Simulation summary

LaHBrI [R3m], at 1.5 GPa
functional: HSE06+D3
volume: 26.3 A^3/atom

BaCa₂Zn₂ [Cmmm]
functional: HISS
lowest optical phonon frequency at Γ (imaginary shown as negative): 54.36 cm⁻¹

Mg₃HfZr₂Ir₃Al₃ [Imm2]
functional: PBEsol
static relative permittivity: 36.9

Si₅CGe₄ [I-4m2], [110]–[001] shear strain: +1.2%
functional: HSE03
calculated band gap: 0.00 eV

K2ZnSiS4 [I-4]
functional: mBEEF
calculated smallest valence-to-conduction band gap at the same k-point: 4.186 eV

Au₂Cd₃ [P-3m1]
functional: PBEsol
bulk elastic modulus: 93 GPa

Pt₆AuBi [Fm-3m]
functional: PBEsol
lowest optical phonon frequency at Γ (imaginary shown as negative): 55.28 cm⁻¹

TiIrCoAl [F-43m], at 4 GPa
functional: WC
remark: doubtful: the average over energy may be far from the value at the Fermi level itself, and can even change the other way
near-Fermi-level density of states (DOS, window half-width ≈ 0.2 eV): 0.382 states/eV per atom
spin polarization near the Fermi level: 72.96 %

Mo₂SeTe₃ [Pm], -1.5% strain applied along the [100] axis
functional: r2SCAN+D3(BJ)
remark: without LO-TO splitting
highest optical phonon frequency at Γ: 317 cm⁻¹

CaAuAs [P-6m2], +3% strain applied along the [1-100] axis
functional: PBEsol
volume: 22.4 A^3/atom

TaNbAs₂P₂ [P1]
functional: r2SCAN+rVV10+SOC
remark: doubtful: it includes the strain energy of another functional's geometry
energy relative to the composition-weighted average of TaNbAs₄ and TaNbP₄ in their Cm forms: 19.58 meV per atom

RaCaPd₂O₆ [P3m1]
functional: PBEsol
hole effective mass mh* harmonically averaged over directions: 2.661 mₑ

Mn2AlB2 MAB phase [Cmmm]
functional: PBEsol+DMFT
largest long-lived d-shell local moment in the paramagnetic state: 0.489 Bohr magnetons
largest instantaneous d-shell magnetic moment: 1.874 Bohr magnetons
mass enhancement m*/m: 1.647

Sr₂TiAlO₆ [Fm-3m]
functional: r2SCAN
volume: 11.5 A^3/atom

HfTiAu₂ [P4mm], at 2.5 GPa
functional: LDA
near-Fermi-level density of states (DOS, window half-width ≈ 0.2 eV): 0.500 states/eV per atom
⟨vF⟩: 4.513 10⁵ m/s

LaWN3 [P21/m]
functional: r2SCAN
volume: 16.8 A^3/atom

MnRhTe [F-43m]
functional: PBEsol
lowest optical phonon frequency at Γ (imaginary shown as negative): 169.1 cm⁻¹

Sr₂ScO₃Cl [P4/nmm], -1.5% strain applied along the [110] axis
functional: r2SCAN
volume: 16.7 A^3/atom

RhIn₂ [Cmc2₁], +3% strain applied along the [001] axis
functional: MACE-MPA-0 (machine-learned potential)
volume: 23.0 A^3/atom

L12 HfPt₃ [Pm-3m], ε_biax = -1.5% in the (001) plane
functional: HSE06
near-Fermi-level density of states (DOS, window half-width ≈ 0.2 eV): 0.047 states/eV per atom
strain energy: 8.697 meV per atom
⟨σ∥⟩ (tension positive): -6.066 GPa

Mg₂Ag₂Ga₂Se₃S₃ [P1]
functional: HSE06
ω_max(Γ) of the simulation cell: 389.3 cm⁻¹
energy relative to the composition-weighted average of MgAgGaSe₃ and MgAgGaS₃ in their Cm forms: 5.085 meV per atom

Cu₂SnSb [R-3m]
functional: PBEsol
near-Fermi-level density of states (DOS, window half-width ≈ 0.2 eV): 0.445 states/eV per atom
⟨vF⟩: 10.49 10⁵ m/s
stiffness matrix element C11: 119.2 GPa
stiffness matrix element C12: 61.65 GPa
stiffness matrix element C13: 77.82 GPa
stiffness matrix element C33: 85.63 GPa

Sc₂HfO₅ [C2/c]
functional: r2SCAN
volumetric mass density: 5.860 g/cm^3
average nearest-neighbour interatomic distance: 2.044 Å
length of lattice vector a: 10.77 Å
lattice parameter b: 5.348 Å
cell length c: 7.378 Å
conventional unit cell angle β: 111.6 deg

NbNi₄ [I4/m]
functional: PBEsol
stiffness matrix element C33: 302.0 GPa
stiffness matrix element C44: 118.8 GPa
Poisson's ratio from the Hill-averaged bulk and shear moduli: 0.342
longitudinal sound speed in the polycrystalline material: 6.027 km/s
transverse elastic wave velocity in the polycrystal: 2.954 km/s
elastic Debye temperature θD: 435.9 K